Simulation summary

crystal & symmetry & functional & optical refractive index & refractive index anisotropy (Δn) \\
\hline
LiTlSe & P4/nmm & LDA, of the electrons alone & 3.144 & 0.315 \\
monoclinic ClMoNbO$_{5}$ & Pm, no. 6 & r2SCAN, of the electrons alone, at long wavelengths & 2.091 & 0.173 \\